Computed values

GaNiTa in P6̄2m by AM05 → calculated band gap 0.0 eV
AuLaSe₂ in C2/m, -2% biaxial strain in the (001) plane by M05-2X → calculated band gap 4.2 eV
Li2AgInCl6 in R3 by DFT-PBEsol → elastic constant C13 22.78 GPa, elastic constant C33 49.71 GPa, elastic constant C44 8.18 GPa, Poisson's ratio (Hill average) 0.357, longitudinal speed of sound in a polycrystal 3.610 km/s, transverse speed of sound in a polycrystal 1.703 km/s
Sr₂BaAs₂ in P3̄m1 by hybrid DFT (HSE06) (remark: without LO-TO splitting) → top optical phonon 157 cm-1
HfO2 in P42/nmc, -1.2% biaxial strain in the (100) plane by hybrid DFT (HSE06) → calculated band gap 6.3 eV; vs experiment: unstrained HfO2 (monoclinic, P21/c): band gap 5.7 eV
Al₃PAsSb in Imm2 by sX-LDA → calculated smallest direct gap 1.458 eV
GaHgI₄ in P1̄ by HSE06+D3(BJ) (remark: without LO-TO splitting) → top optical phonon 253 cm-1
PbBaSe₂ in P6₃/mmc by DFT-PBEsol (remark: doubtful) → mean electronic relative permittivity 8.570, long-wavelength refractive index (mean over directions) 2.927